PBEsol+SOC run on rhombohedral V2ZrTa3Hf3 (R3, #146) finished: density of states within about 0.4 eV of the Fermi level = 1.303 states/eV per atom, energy of mixing from HfTaZr and HfTaV in the P3m1 structure = -13.78 meV/atom
r2SCAN+SOC run on orthorhombic GaPd2Ba (Pmmn, #59) finished: density of states within about 0.4 eV of the Fermi level = 0.361 states/eV per atom
rSCAN run on Hf4Zr2GaSb2 (Amm2) finished: density of states within about 0.4 eV of the Fermi level = 0.370 states/eV per atom
WC run on Pt6Pd2Cu (P-6m2), Ir substituting for Pt (next to 3 Pd and 9 Pt), 16.7% Ir finished: density of states within about 0.4 eV of the Fermi level = 1.316 states/eV per atom